Calculated properties

When orthorhombic GeSi2O6 (space group No. 60) is calculated with HSE06 hybrid DFT, the calculated band gap is 5.59 eV.
We ran r2SCAN meta-GGA on triclinic manganese boride Mn2B (space group No. 2) and found that its calculated band gap is 0.00 eV. Measurements on Mn2B (phase not stated) find a band gap of 0 eV (a metal, no gap).
We ran HSE06 hybrid DFT on NaCuHgHfO4 (space group Pbcm) and found that its calculated band gap is 3.22 eV.
We ran HSE06 hybrid DFT on rhombohedral ordered In1.5Al0.5O3 (space group No. 146) and found that its calculated band gap is 3.46 eV.